* FeGa [No. 123]: r2SCAN+rVV10 theoretical density 8.19 g/cm³, energy above the lowest-energy combination of other phases 13 meV per atom, cohesive energy E_c 4.09 eV/atom, N(E_F) 0.20 per eV per atom
* Pd3B(001) slab [No. 62]: r²SCAN work function 4.89 eV
* C14 TaV2(11-20) slab: r2SCAN+rVV10 work function 3.75 eV
* CuAu-type NiPt(101) slab: r²SCAN work function 4.99 eV